{"formula": "WPt2Al", "sg": "P4/mmm, #123", "case": "on the lattice of WRh2Al", "xc": "DFT-LDA", "density of states within about 0.2 eV of the Fermi energy [states/eV per atom]": 0.676, "Fermi-surface average of v_F [10⁵ m/s]": 4.107}
{"formula": "ScTiSnN", "sg": "P63mc, #186", "xc": "WC", "density of states within about 0.2 eV of the Fermi energy [states/eV per atom]": 0.500}
{"formula": "HfVSn", "sg": "I4/mmm, #139", "xc": "BLYP", "density of states within about 0.2 eV of the Fermi energy [states/eV per atom]": 0.727}
{"formula": "In2AlP3", "sg": "P-3m1, #164", "case": "-3% biaxial strain in the (0001) plane, other dimensions held", "xc": "HSE06 hybrid DFT", "density of states within about 0.2 eV of the Fermi energy [states/eV per atom]": 0.355}